DFT results

formula & symmetry & theory & remark & enthalpy of formation [eV/atom] \\
\hline
AgHV$_2$O$_6$ & No. 146 & GGA-PBE & doubtful: it includes the strain energy of another functional's geometry & -1.5 \\
tetragonal Sr₂TiMoO₆ & P4/mmm, tetragonal & GGA-PBEsol & - & -2.9 \\